Calculated properties

compound; symmetry; case; expt.; theory; result
stannite-type copper zinc silicon selenide; -; -; Cu2ZnSiSe4 (orthorhombic, Pmn21): density = 5.22 g/cm³; LDA; "density 5.528 g/cm³; ⟨d_NN⟩ 2.331 angstrom; lattice constant a 5.442 angstrom; c-axis lattice parameter 10.88 angstrom; Se-site bond length averaged over the 4 nearest neighbours 2.357 angstrom"
CoAuGa2Al2; R-3m; -; -; PBE; "density 7.236 g/cm³; ⟨d_NN⟩ 2.436 angstrom; lattice constant a 4.116 angstrom; c-axis lattice parameter 21.08 angstrom; Ga-site bond length averaged over the 7 nearest neighbours 2.710 angstrom"
NaCl-type tin selenide; -; -; "a = 6.02 Å (halite, 298 K); SnSe (orthorhombic, Pnma): density = 6.18 g/cm³"; PBEsol; "density 6.227 g/cm³; ⟨d_NN⟩ 2.976 angstrom; lattice constant a 5.952 angstrom; Sn-site bond length averaged over the 6 nearest neighbours 2.976 angstrom"
Ru5Co4Ni; P4/mmm; -; -; PBEsol; "density 11.09 g/cm³; ⟨d_NN⟩ 2.499 angstrom; lattice constant a 2.987 angstrom; c-axis lattice parameter 13.42 angstrom; Ru-site bond length averaged over the 8 nearest neighbours 2.503 angstrom"
Ba2CaNb3O9; Cmmm; -; -; PBEsol; "density 6.179 g/cm³; ⟨d_NN⟩ 2.181 angstrom; lattice constant a 5.735 angstrom; b-axis lattice constant 17.14 angstrom; c-axis lattice parameter 4.032 angstrom; Nb-site bond length averaged over the 6 nearest neighbours 2.022 angstrom"
As2O5 (arsenic pentoxide); Cmmm; -; As2O5 (amorphous): density = 4.32 g/cm³ (298 K); PBEsol; "density 4.952 g/cm³; ⟨d_NN⟩ 1.797 angstrom; lattice constant a 3.691 angstrom; b-axis lattice constant 11.85 angstrom; c-axis lattice parameter 3.523 angstrom; As-site bond length averaged over the 6 nearest neighbours 1.841 angstrom"
SnSi2N4; Imma; -; -; r²SCAN; "density 5.551 g/cm³; ⟨d_NN⟩ 1.863 angstrom; lattice constant a 5.795 angstrom; b-axis lattice constant 5.835 angstrom; c-axis lattice parameter 8.171 angstrom; Sn-site bond length averaged over the 6 nearest neighbours 2.101 angstrom"
Mo2HfCN2; P3m1; -; -; PBEsol; "density 10.79 g/cm³; ⟨d_NN⟩ 2.155 angstrom; lattice constant a 3.071 angstrom; c-axis lattice parameter 7.733 angstrom; Mo-site bond length averaged over the 6 nearest neighbours 2.180 angstrom"
ZrMoCo4; F-43m; -; -; PBEsol; "density 9.429 g/cm³; ⟨d_NN⟩ 2.497 angstrom; lattice constant a 6.679 angstrom; Zr-site bond length averaged over the 16 nearest neighbours 2.800 angstrom"
Ca3VCAs2; P-6m2; -; -; PBEsol; "density 3.664 g/cm³; ⟨d_NN⟩ 2.563 angstrom; lattice constant a 3.686 angstrom; c-axis lattice parameter 12.83 angstrom; V-site bond length averaged over the 3 nearest neighbours 2.128 angstrom"
half-Heusler MnNiSb; F-43m; -; density = 7530 kg/m³ (C1_b half-Heusler), a = 5.909 Å (C1_b half-Heusler, 298 K); PBEsol; "density 7.930 g/cm³; ⟨d_NN⟩ 2.520 angstrom; lattice constant a 5.820 angstrom; Ni-site bond length averaged over the 8 nearest neighbours 2.520 angstrom"
InBP2; C2/m; -; -; PBE; "density 4.531 g/cm³; ⟨d_NN⟩ 2.057 angstrom; lattice constant a 11.74 angstrom; b-axis lattice constant 3.255 angstrom; c-axis lattice parameter 8.769 angstrom; cell angle beta (conventional cell) 124.8 deg"
WVS4; P-6m2; -; -; PBE+D3(BJ); "density 5.935 g/cm³; ⟨d_NN⟩ 2.373 angstrom; lattice constant a 3.146 angstrom; c-axis lattice parameter 11.85 angstrom; V-site bond length averaged over the 6 nearest neighbours 2.342 angstrom"
GaAlNSb; P3m1; -; -; PBEsol; "density 5.387 g/cm³; ⟨d_NN⟩ 2.111 angstrom; lattice constant a 3.125 angstrom; c-axis lattice parameter 8.474 angstrom; N-site bond length averaged over the 4 nearest neighbours 1.926 angstrom"
cubic barium zirconate; Pm-3m; at 4 GPa; BaZrO3 (cubic, Pm-3m) at ambient pressure: density = 6.26 g/cm³ (theoretical (X-ray) density); PBE; "density 6.248 g/cm³; ⟨d_NN⟩ 2.268 angstrom; Zr-site bond length averaged over the 6 nearest neighbours 2.094 angstrom"
Li2V3NbO8; R-3m; -; -; PBE; "density 4.311 g/cm³; ⟨d_NN⟩ 1.974 angstrom; lattice constant a 5.905 angstrom; c-axis lattice parameter 14.83 angstrom; V-site bond length averaged over the 6 nearest neighbours 2.026 angstrom"